Calculated properties

r²SCAN+D4 run on BaI6KRbSr (R3) (remark: doubtful: it includes the strain energy of another functional's geometry) finished: enthalpy of mixing ΔH_mix from the R3 end members K2BaSrI6 and Rb2BaSrI6 = 1.709 meV atom⁻¹